First-principles data

r2SCAN+U+rVV10 run on CsSrCrCl6 (#149) finished: cell volume per atom = 34 Å3/atom